Relaxed structures from a DFT study of these cases:
- bulk tetragonal (P4mm) BaTiO3; stress-free
- bulk fcc Pt; stress-free
- a shorted capacitor of tetragonal (P4mm) BaTiO3 (001) between Pt(001) electrodes; 17 cation planes thick, ending in BaO, fcc Pt strained to fit the film, abrupt single-domain model

They can include metastable forms, forms that only their symmetry keeps from distorting, and reference structures, such as a clean host or a free molecule. Many lattices were held, and may come from another functional. Learned potentials proposed many of the starting structures, and made any amorphous part.

A periodic stack of film and electrode (8 Ba, 25 O, 1 Pb, 10 Pt and 8 Ti atoms), relaxed in r2SCAN+rVV10 with its third lattice vector free:
52
Lattice="3.9652 0 0 0 3.9652 0 0 0 45.2538" pbc="T T T"
Ba 0 0 0.093
O 1.983 0 1.964
O 0 1.983 1.964
Ti 1.983 1.983 2.066
O 1.983 1.983 3.913
Ba 0 0 4.047
O 1.983 0 6.003
O 0 1.983 6.003
Ti 1.983 1.983 6.136
O 1.983 1.983 7.978
Ba 0 0 8.097
O 1.983 0 10.058
O 0 1.983 10.058
Ti 1.983 1.983 10.193
O 1.983 1.983 12.034
Ba 0 0 12.151
O 1.983 0 14.109
O 0 1.983 14.109
Ti 1.983 1.983 14.244
O 1.983 1.983 16.085
Ba 0 0 16.202
O 1.983 0 18.158
O 0 1.983 18.158
Ti 1.983 1.983 18.292
O 1.983 1.983 20.133
Ba 0 0 20.251
O 1.983 0 22.207
O 0 1.983 22.207
Ti 1.983 1.983 22.341
O 1.983 1.983 24.182
Ba 0 0 24.302
O 1.983 0 26.266
O 0 1.983 26.266
Ti 1.983 1.983 26.401
O 1.983 1.983 28.24
Ba 0 0 28.358
O 1.983 0 30.334
O 0 1.983 30.334
Ti 1.983 1.983 30.5
Pb 0 0 32.277
O 1.983 1.983 32.319
Pt 1.983 1.983 34.768
Pt 0 0 34.948
Pt 1.983 0 36.815
Pt 0 1.983 36.815
Pt 1.983 1.983 38.74
Pt 0 0 38.768
Pt 1.983 0 40.694
Pt 0 1.983 40.694
Pt 0 0 42.457
Pt 1.983 1.983 42.93
O 1.983 1.983 45.044

A periodic stack of film and electrode (8 Ba, 25 O, 1 Pb, 10 Pt and 8 Ti atoms), relaxed in r2SCAN+rVV10 with its third lattice vector free:
52
Lattice="3.9652 0 0 0 3.9652 0 0 0 45.7177" pbc="T T T"
Pb 0 0 0.254
O 1.983 0 1.928
O 0 1.983 1.928
Ti 1.983 1.983 2.011
O 1.983 1.983 3.875
Ba 0 0 4.055
O 1.983 0 5.981
O 0 1.983 5.981
Ti 1.983 1.983 6.126
O 1.983 1.983 7.957
Ba 0 0 8.104
O 1.983 0 10.053
O 0 1.983 10.053
Ti 1.983 1.983 10.206
O 1.983 1.983 12.033
Ba 0 0 12.175
O 1.983 0 14.124
O 0 1.983 14.124
Ti 1.983 1.983 14.277
O 1.983 1.983 16.104
Ba 0 0 16.246
O 1.983 0 18.199
O 0 1.983 18.199
Ti 1.983 1.983 18.352
O 1.983 1.983 20.179
Ba 0 0 20.32
O 1.983 0 22.271
O 0 1.983 22.271
Ti 1.983 1.983 22.423
O 1.983 1.983 24.25
Ba 0 0 24.392
O 1.983 0 26.345
O 0 1.983 26.345
Ti 1.983 1.983 26.496
O 1.983 1.983 28.319
Ba 0 0 28.47
O 1.983 0 30.449
O 0 1.983 30.449
Ti 1.983 1.983 30.594
O 1.983 1.983 32.387
Ba 0 0 32.555
Pt 0 0 35.708
Pt 1.983 1.983 35.654
Pt 1.983 0 37.591
Pt 0 1.983 37.591
Pt 0 0 39.539
Pt 1.983 1.983 39.508
Pt 1.983 0 41.458
Pt 0 1.983 41.458
Pt 0 0 43.285
Pt 1.983 1.983 43.595
O 1.983 1.983 45.663
